Relaxed structures from a DFT study of one Nb atom on free-standing monolayer 1T-ZrS2 with two S vacancies, one in each face and as close as they can be

They can include metastable forms and reference structures, such as a clean host or a free molecule. Learned potentials proposed many of the starting structures, and made any amorphous part.

A slab (NbS30Zr16, net moment 1 μB), relaxed in r2SCAN+rVV10:
47
Lattice="14.7135 0 0 -7.3568 12.7423 0 0 0 17" pbc="T T F"
S -4.196 12.301 6.496
S 8.265 8.776 6.868
S 4.771 2.698 7.052
S 6.434 5.642 7.063
S -2.664 8.931 7.065
S 0.649 2.568 7.209
S 10.133 5.664 7.201
S -0.973 5.771 7.243
S 2.745 5.867 7.233
S -0.758 12.22 7.212
S 0.977 9.072 7.33
S 8.312 2.542 7.36
S 11.977 2.473 7.495
S 2.817 12.199 7.55
S 4.719 9.31 7.567
Zr -5.878 11.065 7.812
Zr 2.745 1.514 8.101
Zr 6.485 7.654 8.332
Zr 10.114 7.941 8.459
Zr -2.798 11.165 8.477
Zr 0.914 4.764 8.63
Zr -0.975 7.967 8.632
Zr 6.307 1.516 8.722
Zr 4.543 4.622 8.67
Zr 8.293 4.66 8.687
Zr 11.938 4.789 8.728
Zr 2.75 7.918 8.736
Zr 0.729 11.133 8.855
Zr 10.019 1.603 9
Zr 13.767 1.634 8.997
Zr 4.325 11.226 9.15
S 6.938 11.839 9.313
S -4.721 10.034 9.842
S 2.695 3.504 9.915
S 4.313 0.536 9.973
S 4.712 6.854 9.994
S 8.206 6.963 9.957
S 6.385 3.701 10.132
S -2.806 6.919 10.087
S 0.919 6.851 10.1
Nb -5.331 12.359 10.143
S -1.101 10.03 10.152
S 8.115 0.499 10.303
S -0.85 3.722 10.273
S 10.059 3.814 10.264
S 2.665 10 10.397
S 11.815 0.647 10.504

A slab (NbS30Zr16, net moment 3 μB), relaxed in r2SCAN+rVV10:
47
Lattice="14.7135 0 0 -7.3568 12.7423 0 0 0 17" pbc="T T F"
S 0.902 2.599 6.843
S 4.698 2.715 6.808
S 11.856 2.678 6.829
S 8.245 8.932 6.829
S -4.657 12.227 6.843
S 8.284 2.652 6.931
S -0.938 5.829 6.88
S 10.11 5.839 6.864
S 2.791 5.851 6.872
S 6.437 5.851 6.931
S -2.779 9.018 6.88
S 0.934 9.036 6.895
S -0.896 12.237 6.872
S 4.587 9.115 6.974
S 2.829 12.161 6.973
Zr 2.949 1.705 8.096
Zr 13.702 1.747 8.201
Zr 8.362 10.996 8.201
Zr 0.927 4.804 8.281
Zr 11.892 4.806 8.347
Zr 2.739 7.946 8.336
Zr 10.107 7.899 8.347
Zr -0.938 7.956 8.288
Zr -2.735 11.147 8.281
Zr 0.893 11.145 8.335
Zr 6.524 1.584 8.397
Zr 10.133 1.564 8.364
Zr 8.267 4.775 8.383
Zr 4.631 4.861 8.397
Zr 6.419 7.997 8.365
Zr 4.477 11.082 8.622
S 4.506 0.556 9.697
S 2.732 3.627 9.697
S 8.26 0.503 9.845
S 11.972 0.618 9.834
S -0.883 3.611 9.765
S 6.435 3.717 9.829
S 10.119 3.725 9.809
S -2.756 6.906 9.796
S 0.888 6.865 9.753
S 4.563 6.905 9.846
S 8.284 6.903 9.809
S -0.969 10.082 9.753
S 6.519 10.062 9.834
S -4.673 10.176 9.765
S 2.698 10.055 9.95
Nb 6.769 12.405 10.192

A slab (NbS30Zr16, net moment 3 μB), relaxed in r2SCAN+rVV10:
47
Lattice="14.7135 0 0 -7.3568 12.7423 0 0 0 17" pbc="T T F"
Nb 0.954 0.534 6.591
S 0.922 2.871 7.078
S -4.459 12.107 7.224
S 4.579 2.74 7.301
S 11.895 2.676 7.339
S 8.077 2.799 7.28
S 4.574 8.902 7.329
S 8.238 8.985 7.33
S 6.299 12.247 7.324
S -0.981 5.887 7.435
S 2.742 5.896 7.437
S -2.786 9.013 7.448
S -0.93 12.238 7.438
S 6.37 5.864 7.468
S 10.052 5.875 7.456
S 0.899 9.043 7.472
S 2.8 12.286 7.493
Zr -0.828 1.835 8.499
Zr 2.787 1.651 8.589
Zr 9.782 1.787 8.595
Zr 8.261 11.069 8.613
Zr 4.575 10.878 8.652
Zr 6.31 1.625 8.893
Zr 0.899 4.812 8.859
Zr 4.545 4.805 8.916
Zr 11.884 4.838 8.879
Zr 8.184 4.865 8.934
Zr 6.438 7.909 8.943
Zr -0.956 7.983 8.879
Zr 10.097 7.983 8.906
Zr -2.798 11.165 8.898
Zr 0.869 11.195 8.889
Zr 2.674 7.908 8.957
S -0.938 3.605 10.233
S 2.67 3.623 10.235
S 10.095 3.65 10.249
S 6.418 10.241 10.222
S 4.442 0.579 10.258
S 8.286 0.629 10.251
S -0.945 10.128 10.333
S -4.702 10.175 10.269
S 2.823 10.151 10.27
S 6.37 3.739 10.351
S -2.786 6.909 10.362
S 0.867 6.875 10.382
S 4.568 6.921 10.388
S 8.265 6.951 10.409

A slab (NbS30Zr16, net moment 1 μB), relaxed in r2SCAN+rVV10:
47
Lattice="14.7135 0 0 -7.3568 12.7423 0 0 0 17" pbc="T T F"
S 1.006 2.997 6.241
S 11.87 2.624 6.513
S 4.702 2.756 6.532
S -0.987 5.998 6.592
S 8.164 2.728 6.666
S 2.854 6.037 6.725
S 10.017 6.004 6.808
S 6.451 6.039 6.898
S 1.013 9.115 6.891
S -2.857 9.159 6.922
S -0.859 12.099 6.923
Nb 6.296 11.216 7.22
S 4.706 9.261 7.32
S -6.167 12.651 7.338
S 8.045 9.361 7.355
S 3.291 12.113 7.435
Zr -0.751 1.774 7.526
Zr 2.799 1.859 7.741
Zr 0.937 4.918 7.94
Zr 9.916 1.744 7.979
Zr 11.923 4.826 8.037
Zr 6.363 1.584 8.179
Zr 4.635 4.867 8.207
Zr -0.887 7.949 8.168
Zr 8.214 4.89 8.294
Zr 2.773 7.949 8.425
Zr -4.633 8.032 8.441
Zr 1.097 11.145 8.407
Zr -2.524 11.02 8.522
Zr 6.389 7.838 8.761
S -0.874 3.54 9.267
Zr 7.997 10.92 9.348
S 6.108 12.704 9.289
S 4.287 0.614 9.368
S 2.614 3.623 9.407
Zr 4.584 10.719 9.382
S 10.194 3.638 9.535
S 8.301 0.674 9.631
S -2.7 6.809 9.627
S 0.823 6.788 9.638
S 6.383 3.672 9.657
S 4.432 6.674 9.935
S 8.407 6.756 9.939
S -0.832 10.013 9.854
S -4.416 10.062 10.012
S 2.402 9.842 10.183
S 6.398 9.58 10.759

A slab (NbS30Zr16, net moment 1 μB), relaxed in r2SCAN+rVV10:
47
Lattice="14.7135 0 0 -7.3568 12.7423 0 0 0 17" pbc="T T F"
S 0.856 2.941 6.468
S 4.663 2.724 6.558
S 11.896 2.545 6.836
S 8.139 2.729 6.769
S -1.015 5.963 6.807
S 2.829 5.985 6.765
Nb 6.596 10.711 6.793
S 6.484 5.971 6.899
S 10.07 5.945 6.99
S 0.958 9.099 6.982
S -0.907 12.052 7.008
S -2.807 9.092 7.122
S 4.689 9.213 7.09
S 8.32 9.175 7.349
S 3.129 12.209 7.316
S -6.339 12.611 7.255
Zr 2.776 1.833 7.76
Zr -0.807 1.694 7.942
Zr 0.952 4.917 8.085
Zr 6.294 1.541 8.239
Zr 9.81 1.748 8.151
Zr 4.642 4.869 8.223
Zr 11.936 4.768 8.295
Zr 8.217 4.88 8.41
Zr -0.845 7.916 8.382
Zr 2.87 8.028 8.383
Zr 1.112 11.146 8.475
Zr 6.413 7.988 8.573
Zr -4.585 7.959 8.658
Zr -2.495 10.983 8.69
Zr 4.763 11.03 8.966
Zr 7.964 10.973 9.237
S 4.187 0.563 9.405
S 2.68 3.589 9.448
S -0.808 3.594 9.526
S 8.2 0.625 9.741
S 10.124 3.633 9.734
S 6.331 3.667 9.699
S 0.96 6.823 9.741
S 13.568 0.137 9.936
S 4.5 6.718 9.851
S -2.66 6.791 9.863
S 8.304 6.749 10.005
S -0.756 10.026 10.016
S 2.683 9.968 10.053
S -4.5 10.114 10.092
S 6.299 9.616 10.532

A slab (NbS30Zr16, net moment 3 μB), relaxed in r2SCAN+rVV10:
47
Lattice="14.7135 0 0 -7.3568 12.7423 0 0 0 17" pbc="T T F"
S 11.426 3.004 6.533
S 1.22 2.596 6.689
S 5.085 2.981 6.835
S -0.985 5.964 6.882
S 8.178 2.824 7.004
S 2.854 5.931 6.994
S 0.905 9.039 7.106
S 9.967 6.028 7.174
S -1.097 12.233 7.202
Zr -1.134 2.155 7.311
S 6.467 5.963 7.282
S 4.649 9.002 7.337
S -2.933 9.132 7.291
S 2.94 12.157 7.262
S 8.128 9.095 7.504
S -5.197 12.352 7.741
Zr 3.387 1.714 7.958
Zr 9.957 1.767 8.214
Zr 0.892 4.77 8.195
Zr 11.923 4.781 8.38
Zr -0.956 7.925 8.491
Zr 0.851 11.173 8.542
Zr 4.582 4.789 8.558
Zr 2.609 7.844 8.604
S 13.571 0.045 8.692
Zr 6.589 1.643 8.656
Zr 8.251 4.834 8.72
Zr 10.132 7.886 8.827
Zr 4.446 10.864 8.826
Zr -2.734 11.133 8.831
Zr 6.327 7.805 8.96
Nb 0.825 1.686 9.066
Zr 8.137 10.844 9.122
S -0.963 3.422 9.53
S 2.598 3.41 9.649
S 8.45 0.594 9.949
S 4.589 0.706 9.942
S 10.2 3.602 9.897
S 0.799 6.716 9.921
S -2.682 6.804 10.031
S 6.409 3.751 10.102
S 2.594 10.041 10.146
S -0.916 10.057 10.076
S 4.384 6.791 10.182
S 8.288 6.833 10.287
S -4.615 10.077 10.38
S 6.215 9.953 10.467

A slab (NbS30Zr16, net moment 1 μB), relaxed in r2SCAN+rVV10:
47
Lattice="14.7135 0 0 -7.3568 12.7423 0 0 0 17" pbc="T T F"
S 11.868 2.785 6.541
S 1.106 2.756 6.594
S -0.928 5.959 6.702
S 4.678 2.73 6.834
S 8.166 2.788 6.795
S 2.85 5.883 6.773
S 0.92 9.063 6.775
S 10.01 5.971 6.898
S 4.645 8.995 6.912
S -2.868 9.142 6.936
S 2.86 12.197 6.878
S -1.064 12.259 6.92
S 6.401 5.899 7.01
S -5.072 12.171 7.515
Zr -0.91 2.048 7.807
S 8.195 9.391 7.882
Zr 9.966 1.763 7.999
Zr 2.885 1.752 8.147
Zr -2.797 4.941 8.114
Zr 0.96 4.915 8.125
Zr -0.908 8.027 8.212
Zr 0.856 11.177 8.178
Zr 2.68 7.904 8.299
Zr 6.428 1.626 8.412
Zr 4.594 4.836 8.41
Zr 8.247 4.938 8.448
Zr 4.381 10.893 8.437
Zr -4.453 7.966 8.531
Zr -2.821 11.164 8.502
Zr 6.256 7.895 8.6
Nb 7.513 11.619 8.748
S 12.847 0.317 9.227
S -0.915 3.71 9.52
S 8.404 0.615 9.633
S 10.22 3.643 9.613
S 2.619 3.692 9.695
S 0.824 6.896 9.704
S -0.831 10.123 9.728
S 4.55 0.682 9.794
S 6.407 3.747 9.843
S -2.605 6.798 9.788
S 2.564 10.059 9.808
S 4.388 6.836 9.948
S 8.28 6.877 10.033
S 5.979 10.025 10.214
S -4.037 9.926 10.326
Zr 8.338 9.334 10.459

A slab (NbS30Zr16, net moment 5 μB), relaxed in r2SCAN+rVV10:
47
Lattice="14.7135 0 0 -7.3568 12.7423 0 0 0 17" pbc="T T F"
Nb 12.301 0.322 6.612
S 4.747 2.729 6.932
S 8.26 8.93 6.982
S -2.749 8.956 7.039
S -0.883 12.216 7.045
S 8.363 2.621 7.114
S 11.968 2.627 7.12
S -0.907 5.754 7.117
S 2.736 5.807 7.111
S 6.48 5.842 7.118
S 10.124 5.784 7.095
S 0.939 8.996 7.074
S 2.823 12.118 7.146
S -4.732 12.223 7.079
S 4.633 9.173 7.204
S 0.767 2.358 7.351
Zr 3.041 1.721 8.247
Zr 8.321 10.86 8.365
Zr -2.698 11.119 8.395
Zr 4.635 4.849 8.535
Zr 10.179 7.826 8.534
Zr -0.901 7.922 8.493
Zr 2.738 7.96 8.526
Zr 10.157 1.518 8.606
Zr 6.57 1.57 8.561
Zr 0.888 4.715 8.599
Zr 8.307 4.735 8.616
Zr 11.955 4.687 8.623
Zr 6.385 7.922 8.564
Zr 0.991 11.137 8.558
Zr 13.507 1.563 8.775
Zr 4.573 11.232 8.868
S 4.531 0.518 9.837
S 2.798 3.589 9.902
S -4.641 10.109 9.875
S -0.977 10.071 9.911
S 8.222 0.48 10.047
S 6.422 3.685 9.989
S -2.748 6.899 9.998
S 0.921 6.863 9.978
S 4.587 6.906 10.021
S 8.298 6.903 9.977
S 6.566 10.112 9.989
S 10.085 3.699 10.066
S -0.949 3.767 10.116
S 2.647 10.007 10.089
S 11.861 0.532 10.388

A slab (NbS30Zr16, net moment 3 μB), relaxed in r2SCAN+rVV10:
47
Lattice="14.7135 0 0 -7.3568 12.7423 0 0 0 17" pbc="T T F"
Nb 12.3 0.352 6.611
S 4.748 2.76 6.933
S -2.749 8.985 7.041
S 8.26 8.96 6.983
S -0.883 12.246 7.046
S 8.363 2.651 7.116
S 11.968 2.656 7.123
S -0.908 5.784 7.12
S 2.736 5.837 7.11
S 10.124 5.815 7.097
S 6.479 5.872 7.118
S 0.938 9.027 7.076
S 2.822 12.149 7.147
S -4.731 12.252 7.078
S 4.631 9.204 7.204
S 0.766 2.388 7.351
Zr 3.041 1.75 8.245
Zr 8.321 10.892 8.366
Zr -2.698 11.149 8.396
Zr 4.634 4.88 8.536
Zr -4.534 7.857 8.537
Zr -0.9 7.952 8.496
Zr 2.738 7.992 8.527
Zr 10.157 1.548 8.608
Zr 6.57 1.601 8.562
Zr 0.889 4.747 8.599
Zr 11.955 4.717 8.627
Zr 8.307 4.766 8.618
Zr 6.386 7.953 8.56
Zr 0.99 11.167 8.56
Zr 13.508 1.594 8.776
Zr 4.575 11.264 8.867
S 4.53 0.549 9.837
S 2.798 3.618 9.901
S -4.642 10.14 9.877
S -0.976 10.102 9.914
S 8.222 0.51 10.049
S 6.421 3.715 9.991
S -2.748 6.929 10
S 0.921 6.892 9.979
S 4.588 6.936 10.019
S 8.297 6.934 9.977
S 6.566 10.141 9.988
S 10.084 3.729 10.068
S -0.947 3.797 10.118
S 2.649 10.038 10.09
S 11.86 0.562 10.389

A slab (NbS30Zr16, net moment 3 μB), relaxed in r2SCAN+rVV10:
47
Lattice="14.7135 0 0 -7.3568 12.7423 0 0 0 17" pbc="T T F"
S 0.924 2.732 6.612
S 4.685 2.709 6.914
S 11.882 2.703 6.886
S -0.931 5.856 6.934
S 8.269 2.632 7.027
S 10.069 5.828 7.005
S 2.79 5.86 6.954
S -2.812 9.006 7.026
S 0.914 9.022 7.013
S -4.725 12.11 7.014
S -0.958 12.221 6.983
S 6.44 5.88 7.092
S 8.237 9.072 7.129
S 2.808 12.112 7.102
S 4.602 9.076 7.168
Zr 2.66 1.653 8.133
Zr -0.794 1.824 8.226
Zr 10.145 1.586 8.405
Zr -2.721 4.731 8.377
Zr 0.922 4.702 8.392
Zr 4.533 4.709 8.444
Zr 2.67 7.835 8.442
Zr -0.938 7.913 8.386
Zr -2.737 11.17 8.439
Zr 6.409 1.606 8.478
Zr 8.262 4.739 8.512
Zr 10.162 7.839 8.469
Zr 0.799 11.149 8.469
Zr 6.392 7.895 8.61
Zr -6.25 10.966 8.639
Zr 4.305 10.967 8.757
S 12.247 0.514 9.653
S 4.412 0.573 9.798
S 8.275 0.532 9.893
S 2.766 3.611 9.854
S -0.944 3.689 9.879
S 6.412 3.683 9.929
S 10.144 3.66 9.885
S 0.864 6.805 9.887
S -2.756 6.864 9.907
S -0.984 10.048 9.885
S 6.453 10.207 9.925
S 4.534 6.87 9.957
S 8.291 6.857 9.965
S -4.547 10.052 10.021
S 2.579 9.992 10.072
Nb 0.884 2.247 10.388

A slab (NbS30Zr16, net moment 3 μB), relaxed in r2SCAN+rVV10:
47
Lattice="14.7135 0 0 -7.3568 12.7423 0 0 0 17" pbc="T T F"
S 0.937 2.664 6.834
S -4.588 12.233 6.834
S 4.638 2.686 6.943
S 11.86 2.681 6.861
S -0.933 5.843 6.918
S 10.099 5.838 6.908
S 2.806 5.871 6.944
S 8.244 8.944 6.863
S -2.769 9.023 6.917
S -0.876 12.25 6.943
S 8.277 2.639 7
S 6.417 5.861 7.001
S 0.95 9.05 6.981
S 4.581 9.146 7.053
S 2.848 12.148 7.052
Zr 2.82 1.635 8.24
Zr -0.943 1.705 8.193
Zr -6.356 11.085 8.195
Zr 0.925 4.798 8.318
Zr -0.928 7.966 8.34
Zr -2.744 11.154 8.316
Zr 10.166 1.573 8.42
Zr 8.259 4.775 8.412
Zr 11.907 4.792 8.358
Zr 2.756 7.943 8.419
Zr 10.096 7.925 8.357
Zr 6.438 8.031 8.422
Zr 0.894 11.17 8.418
Zr 6.472 1.599 8.464
Zr 4.614 4.818 8.462
Zr 4.484 11.092 8.734
S 4.5 0.529 9.781
S -0.873 3.594 9.772
S 2.701 3.643 9.782
S 10.136 3.739 9.843
S -2.765 6.906 9.807
S 0.889 6.87 9.807
S 8.3 6.92 9.844
S -0.969 10.09 9.806
S -4.684 10.201 9.773
S 8.274 0.529 9.891
S 12.037 0.643 9.874
S 6.444 3.729 9.897
S 4.588 6.912 9.891
S 6.569 10.118 9.874
S 2.696 10.06 10.033
Nb 6.891 12.485 10.166

A slab (NbS30Zr16, net moment 1 μB), relaxed in r2SCAN+rVV10:
47
Lattice="14.7135 0 0 -7.3568 12.7423 0 0 0 17" pbc="T T F"
S 11.452 3.044 6.473
S 4.574 9.04 6.66
S 2.605 12.258 6.682
S 0.895 8.981 6.808
S 9.877 5.855 6.852
S 8.075 2.777 6.994
S 6.333 5.768 6.966
S 8.443 9.012 7.026
S -0.806 5.567 7.055
S 2.718 5.671 7.075
S -2.699 9.145 7.106
S -1.119 12.254 7.135
S 4.584 2.617 7.155
S 0.975 2.088 7.259
Zr -1.325 2.572 7.858
Zr 4.364 11.119 8.037
S -5.023 11.963 8.013
Zr 10.084 1.723 8.089
Zr 6.415 7.961 8.095
Zr 2.708 7.949 8.181
Zr 0.83 11.143 8.205
Nb 7.273 12.609 8.333
Zr 11.734 5.028 8.433
Zr -0.944 7.868 8.363
Zr 8.339 4.904 8.531
Zr -4.307 7.712 8.468
Zr 6.548 1.601 8.632
Zr 4.689 4.836 8.614
Zr 3.02 1.649 8.687
Zr 0.961 4.859 8.732
Zr -2.722 11.004 8.857
S 12.315 0.694 9.072
Zr 8.69 10.023 9.248
S 6.31 10.46 9.533
S 2.816 10.14 9.624
S 4.652 7.085 9.741
S 8.46 0.484 9.752
S 10.08 3.624 9.807
S 8.2 7.223 9.825
S -1.004 3.776 9.936
S 1.089 6.997 9.888
S -0.665 9.979 9.893
S 6.451 3.78 10.024
S -2.459 6.876 10.048
S 4.729 0.542 10.141
S 2.79 3.664 10.101
S -3.988 9.646 10.527
